Calculated properties

Crystal	Case	Method	Remark	Result
acetylacetone (enol) adsorbed on Si0.5Ge0.5(100), with OH on each dimer's Si and H on its Ge, on alternate sides of the row	coverage 0.82 per nm², reacted: 1 of its O on 1 Si, 1 of its C on 1 Ge, inserted into a surface bond, and in the surface 1 Ge-Si bond opened	ωB97M-V//r2SCAN+rVV10	not checked against measurements; one random arrangement of the alloy; other products may be lower	reactive adsorption energy from the gas (negative if exothermic) -1.27 eV
otherwise hydrogen-covered Si0.75Ge0.25(001)-(2×1) surface, epitaxially strained to the Si lattice parameter (−1.0%)	reaction Si2H6(g) → SiH3* + SiH3* (dissociative adsorption) at the two atoms of one dimer (bare Ge and bare Ge), 2.36 nm² slab cell	RPBE//r2SCAN+rVV10	r2SCAN+rVV10 missed its lab check on barriers; one random arrangement of the alloy	activation energy from the adsorbed state 0.65 eV; ΔETS with reactants at infinite separation as reference 0.86 eV; backward reaction barrier 2.13 eV; energetic span of the reaction path (largest rise from any state to a later one) 0.86 eV